Calculated properties

| formula | case | theory | remark | passivation energy with atoms taken from or released to F₂ and O₂ molecules, EF at mid-gap of Si₀.₅Ge₀.₅ (negative exothermic) [eV] |
|---|---|---|---|---|
| O dangling bond (backed by one Si) with F in place of the O near the interface of SiO2 on Si0.5Ge0.5(001) strained to Si | a-SiO₂ side of interface 1, d = 5.5 Å | HISS | one site in one model; not checked against measurements | -2.98 |